Simulation summary

With r2SCAN meta-GGA, we obtain for a neutral Ag-site vacancy in Zn<sub>5</sub>Ag<sub>2</sub>Ir in C2/m, monoclinic (cell size N<sub>atoms</sub> = 32) an average outward relaxation of the first-neighbor shell around the defect of -0.050 Å and a max. displacement of host atoms of 0.095 Å.
Calculations on a vanadium dopant on a Sn site in ordered chalcopyrite SnZnP<sub>2</sub> (site fraction 1/8) with PET-OMat-S+D3(BJ) (machine-learned potential) yield a substitutional energy of 0.83 eV.
With rev-vdW-DF2, we obtain for a vanadium dopant on a Zr site in AlZrSr<sub>2</sub>O<sub>6</sub> in Fm-3m, cubic (site fraction 1/4) a density of electronic states g(E) within roughly 0.4 eV on either side of the Fermi level of 0.396 states/eV per atom.
With DFT-LDA, we obtain for a two-dimensional crystal of BiSc<sub>2</sub>SbTe<sub>6</sub> in Pm, monoclinic (2-layer) (remark: doubtful) an electron affinity of 3.76 eV.
With HSE06 hybrid DFT, we obtain for a (010)-cut slab of Cu<sub>2</sub>Ba<sub>3</sub>O<sub>5</sub> (~8 Å thick, indexed on the ordered crystal's axes, outermost Ba replaced by Pb) (remark: doubtful) a calculated band gap E<sub>g</sub> of 0.90 eV.
With HSE06 hybrid DFT, we obtain for Cu substituting for Mg in wolframite-type MgWO4 in P2/c (25% Cu) a lattice parameter a of 4.687 Å, a unit cell dimension b of 5.723 Å, a c lattice constant of 4.896 Å, an average bond length at the dopant site (6 nearest neighbors) of 2.100 Å and a relative change in mean atomic volume of 0.105 %.
With HISS, we obtain for the ZnPt<sub>4</sub>Hf<sub>2</sub>Mg (10-10) surface in R-3m, rhombohedral (3.9 Å slab) (remark: doubtful: it includes the strain energy of another functional's geometry) a surface energy of 1.71 J/m2.
Calculations on a neutral Na-site vacancy (site 3 of 3) in LuNa<sub>3</sub>Cl<sub>6</sub> in R3, rhombohedral (pure-element reservoirs, 30-atom supercell) with GGA-PBEsol yield an energy of formation of 5.03 eV.
With HSE06 hybrid DFT, we obtain for the Ti<sub>2</sub>HfSiO<sub>8</sub> (100) surface in Imm2, orthorhombic (9.6 Å slab) a calculated min. direct gap of 2.828 eV.
Calculations on a neutral Si antisite on the Mg site in Rh<sub>2</sub>MgSi in Fm-3m, cubic (cell size N<sub>atoms</sub> = 32) with r2SCAN meta-GGA yield a density of electronic states g(E) within roughly 0.4 eV on either side of the Fermi level of 0.481 states/eV per atom.
With PBEsol+DMFT, we obtain for the Pt<sub>2</sub>Ru (001) surface in I4/mmm, tetragonal (11.7 Å slab) a largest screened d-shell local moment in the paramagnetic phase of 0.282 μ_B, a highest instantaneous on-site magnetic moment of the d electrons of 1.614 μ_B and a quasiparticle mass enhancement of 1.158.
Calculations on a Sc dopant on an Y site in Sn<sub>9</sub>Y<sub>2</sub>Sr in P4/mmm, tetragonal (site fraction 1/4) with rev-vdW-DF2 (remark: doubtful: it includes the strain energy of another functional's geometry) yield a substitutional energy of 0.68 eV.